DFT-HSE06 predicts that a (021)-oriented AgZn3InS5 surface in P1 (top layer AgZn3InS4, then S, from the bulk band edges) has a VBM depth below vacuum of 6.53 eV.
r2SCAN+rVV10 predicts that the (152) surface of Mg2CdZn2Se5 in Imm2 (ending in Mg2CdZn2Se5 over Mg2CdZn2Se5, from the bulk band edges) has a VBM depth below vacuum of 5.99 eV.
r2SCAN with HSE06 band edges gives a sulfur interstitial in CuSCN in P6_3mc an E_ZPL (hole capture, initial charge -1) of 1.61 eV, an E_rel (h⁺ capture at q = -1) of 0.76 eV, an average phonon energy for hole capture in charge state -1 of 28 meV, a lower bound on the HR factor for hole capture at charge -1 of 27.3, a classical barrier ΔEb for non-radiative hole capture in the -1 charge state of 0.24 eV and a free-to-bound emission peak (radiative hole capture, initial q = -1) of 0.85 eV.
DFT-HSE06 predicts that a substitutionally disordered alloy of Ti0.75Sn0.25S2 in Fd-3m has a calculated bandgap energy of 0.96 eV.
r2SCAN with HSE06 band edges gives a missing magnesium atom in β-NaFeO2-type MgSiN2 (Δμ at the growth limit of lowest defect ΔHf) (remark: further charges may be stable) a defect formation energy of the -1 charge state for EF at the valence band edge of 6.01 eV and a defect formation energy of the -2 charge state for EF at the valence band edge of 8.09 eV.
DFT-r2SCAN gives the (11-1) surface of Ag3VO4 in C2/c (ending in half a plane of Ag over O, from the bulk band edges) an electron affinity (EA) of 4.48 eV.
DFT-HSE06 predicts that a complex of fluorine on the oxygen site and tungsten on the indium site in InGaZnO4 in P2/m (compositionally ordered alloy) (remark: F_O–W_In(+4) may not be converged; W_In(+3) may not be converged) has an association energy for EF at the VBM (positive if bound) of -0.92 eV and an association energy for EF at midgap (positive if bound) of -0.92 eV.
r2SCAN with HSE06 band edges predicts that carbon on the nitrogen site in Ba(N3)2 in P2_1/m (at (0.35, 0.25, 0.89) on a 2e lattice site) has a full width at half maximum of the emission band at 300 K for electron capture at charge 0 of 0.56 eV.